{"formula": "Rb₄OBr₂(100) surface", "sg": "I4/mmm", "case": "8.1 Å thick", "xc": "hybrid DFT (HSE06)", "electron affinity [eV]": 1.49}